Calculated properties

| Crystal | Space group | Method | Remark | Highest zone-center phonon frequency [cm-1] |
|---|---|---|---|---|
| La3NiAg2 | P4/mmm | r²SCAN | without LO-TO splitting | 111 |